Computed values

β-Si$_3$N$_4$(0001) (NH$_2$: 6.0/nm², NH: 6.0/nm²), reaction N-H* + YCp3 → N-Y(C5H5)2* + CpH (first ligand exchange), 1.50 nm² cell
functional: transition-state theory on HSE06-D3(BJ)//r²SCAN+rVV10
remark: r2SCAN+rVV10 missed its lab check on barriers
log10 k for the surface reaction of the adsorbed reactant (k in s⁻¹, 100 °C): -10.1
log10 k for the surface reaction of the adsorbed reactant (k in s⁻¹, 200 °C): -5.4
log10 k for the surface reaction of the adsorbed reactant (k in s⁻¹, 300 °C): -2.3
log10 k for the surface reaction of the adsorbed reactant (k in s⁻¹, 400 °C): -0.1

amorphous SiO$_2$ with 4.1 × 10¹⁴ OH groups/cm², reaction O-H* + O-La(C5H5)2* → (O)2La(C5H5)* + CpH (later ligand exchange; following O-H* + LaCp3 → O-La(C5H5)2* + CpH; the grafted La is bonded to one O and two OH of the surface), 1.45 nm² cell
functional: transition-state theory on RPBE//r²SCAN+rVV10
remark: r2SCAN+rVV10 missed its lab check on barriers; a higher saddle may lie on the way; one patch of a glass that a learned potential made
decimal log of the per-second rate constant for surmounting the reaction barrier at 100 °C: 5.0
decimal log of the per-second rate constant for surmounting the reaction barrier at 200 °C: 6.7
decimal log of the per-second rate constant for surmounting the reaction barrier at 300 °C: 7.7
decimal log of the per-second rate constant for surmounting the reaction barrier at 400 °C: 8.5

hydroxylated α-Al$_2$O$_3$(0001) surface (15.3 bridging OH nm⁻²), reaction O-H* + O-TaCl4* → (O)2TaCl3* + HCl (later ligand exchange; following O-H* + TaCl5 → O-TaCl4* + HCl; the grafted Ta is bonded to one O and two OH of the surface), 1.37 nm² cell
functional: transition-state theory on r²SCAN+rVV10
remark: this method missed its lab check on barriers; a higher saddle may lie on the way; the products lie above the transition state
log10 of k in 1/s for the activated step at a temperature of 100 °C: 6.1
log10 of k in 1/s for the activated step at a temperature of 200 °C: 7.5
log10 of k in 1/s for the activated step at a temperature of 300 °C: 8.4
log10 of k in 1/s for the activated step at a temperature of 400 °C: 9.1

uncovered GaP (110) crystal face, etch step *GaCl2 + Cl2(g) → *GaCl2-Cl + Cl (on 1 P), where Cl is shared with Ga (Cl2 splitting its Cl-Cl bond; once the site has reacted with 2 Cl2), 1.25 nm² cell
functional: transition-state theory on rev-vdW-DF2//r²SCAN+rVV10
remark: not checked against measurements; a barrierless path may exist; a higher saddle may lie on the way; a lower path may exist; the molecule first splits at other atoms; the saddle covers only a later part of the step
log10 of the first-order rate constant (s⁻¹) for crossing the barrier from the path's starting structure at 25 °C: 7.6
log10 of the first-order rate constant (s⁻¹) for crossing the barrier from the path's starting structure at 250 °C: 9.7
log10 of the first-order rate constant (s⁻¹) for crossing the barrier from the path's starting structure at 600 °C: 10.8

AlN(10-10) with Al-OH and N-H surface groups, one on each top Al and N atom, reaction O-H* + WF6 → O-WF5* + HF (first ligand exchange), 0.93 nm² cell
functional: transition-state theory on HSE06-D3(BJ)//r²SCAN+rVV10
remark: r2SCAN+rVV10 missed its lab check on barriers; other bonds change too; the products lie above the transition state
log10 k (s⁻¹) for barrier crossing from the adsorbed state, 100 °C: 9.8
log10 k (s⁻¹) for barrier crossing from the adsorbed state, 200 °C: 10.5
log10 k (s⁻¹) for barrier crossing from the adsorbed state, 300 °C: 11.0
log10 k (s⁻¹) for barrier crossing from the adsorbed state, 400 °C: 11.4

hydroxylated monoclinic HfO2(-111), with 2.3 terminal OH and 2.3 bridging OH per nm², reaction OH* + MeOH → OMe* + H2O (surface group's replacement), 1.31 nm² cell
functional: transition-state theory on HSE06-D3(BJ)//r²SCAN+rVV10
remark: not checked against measurements; the barrier may be largely the molecule's release from another site; the products lie above the transition state
log10 k for the surface reaction of the adsorbed reactant (k in s⁻¹, 100 °C): 6.9
log10 k for the surface reaction of the adsorbed reactant (k in s⁻¹, 200 °C): 8.1
log10 k for the surface reaction of the adsorbed reactant (k in s⁻¹, 300 °C): 8.9
log10 k for the surface reaction of the adsorbed reactant (k in s⁻¹, 400 °C): 9.5

H-saturated Ge(100)-(2×1) dimer surface, one H per dimer atom, reaction Ge-H* + MgCp2 → Ge-Mg(C5H5)* + CpH (ligand exchange on a hydrogen-ended surface), 1.28 nm² cell
functional: transition-state theory on rev-vdW-DF2//r²SCAN+rVV10
remark: not checked against measurements
log10 k (s⁻¹) for barrier crossing from the adsorbed state, 100 °C: 0.9
log10 k (s⁻¹) for barrier crossing from the adsorbed state, 200 °C: 3.5
log10 k (s⁻¹) for barrier crossing from the adsorbed state, 300 °C: 5.1
log10 k (s⁻¹) for barrier crossing from the adsorbed state, 400 °C: 6.3

Si$_{0.5}$Ge$_{0.5}$ (100) with each dimer carrying OH on its Si atom and H on its Ge atom, alternating from one side of the row to the other, reaction O-H* + WF6 → O-WF5* + HF (first ligand exchange), 1.22 nm² cell
functional: transition-state theory on rev-vdW-DF2//r²SCAN+rVV10
remark: r2SCAN+rVV10 missed its lab check on barriers; one random arrangement of the alloy
log10 k (s⁻¹) for barrier crossing from the adsorbed state, 300 °C: 9.6
log10 k (s⁻¹) for barrier crossing from the adsorbed state, 400 °C: 10.1

hydroxylated wurtzite ZnO(10-10), with 3.0 terminal OH, 3.0 bridging OH and 3.0 H2O per nm², etch step *Zn + *OH + HF(g) + H2O(g) → *Zn-F + H2O(g) + H2O(g) (HF turning OH into H2O, with H2O as the proton's relay), 1.34 nm² cell
functional: transition-state theory on RPBE//r²SCAN+rVV10
remark: not checked against measurements
log₁₀ of the surface reaction rate constant k (s⁻¹) from the adsorbed state at 25 °C: 7.0
log₁₀ of the surface reaction rate constant k (s⁻¹) from the adsorbed state at 250 °C: 9.6
log₁₀ of the surface reaction rate constant k (s⁻¹) from the adsorbed state at 600 °C: 11.1

otherwise clean InAs(110), reaction In(CH3)2* → InCH3* + CH3* (decomposition of an adsorbed fragment; the group's CH3 moves to a surface In atom that is three or more bonds from its site, and its In atom bonds to a surface In atom that is bonded to its site) at two bonded surface atoms (In-CH3 and As-In(CH3)2), 1.57 nm² cell
functional: transition-state theory on RPBE//r²SCAN+rVV10
remark: r2SCAN+rVV10 missed its lab check on barriers
log10 of k in 1/s for the activated step at a temperature of 400 °C: 7.3
log10 of k in 1/s for the activated step at a temperature of 550 °C: 8.2
log10 of k in 1/s for the activated step at a temperature of 700 °C: 8.8

Si(100)-(2×1), with one H on each dimer atom, reaction Si-H* + Al(NMe2)3 → Si-Al(NMe2)2* + HNMe2 (ligand exchange on a hydrogen-ended surface), 1.18 nm² cell
functional: transition-state theory on r²SCAN+rVV10
remark: not checked against measurements
log10 k for the surface reaction of the adsorbed reactant (k in s⁻¹, 100 °C): 2.9
log10 k for the surface reaction of the adsorbed reactant (k in s⁻¹, 200 °C): 5.0
log10 k for the surface reaction of the adsorbed reactant (k in s⁻¹, 300 °C): 6.4
log10 k for the surface reaction of the adsorbed reactant (k in s⁻¹, 400 °C): 7.3

hydroxylated cubic bixbyite In$_2$O$_3$(111) with 3.4 bridging OH groups per nm², reaction O-GaCl2* + H2O → O-GaCl(OH)* + HCl (co-reactant's ligand exchange; following O-H* + GaCl3 → O-GaCl2* + HCl; the grafted Ga is bonded to one O and one OH of the surface), 1.78 nm² cell
functional: transition-state theory on RPBE//r²SCAN+rVV10
remark: r2SCAN+rVV10 missed its lab check on barriers; a lower path may exist; the barrier may be largely the molecule's release from another site; the products lie above the transition state
log10 k (s⁻¹) for barrier crossing from the adsorbed state, 400 °C: 7.5